LuTaS4 (C2/c) / optB88-vdW / calculated band gap 0.5 eV
YHBrI (P63mc) / revTPSS / calculated band gap 3.4 eV
Nb4N5 (I4/m), -1.6% isotropic strain within the (001) plane / HSE06 hybrid DFT / calculated band gap 0.0 eV
ringwoodite (Mg2SiO4) / PBE0-1/3 / calculated band gap 8.7 eV [measured: Mg2SiO4 (forsterite, Pnma): band gap 8.8 eV (298 K, approximate value)]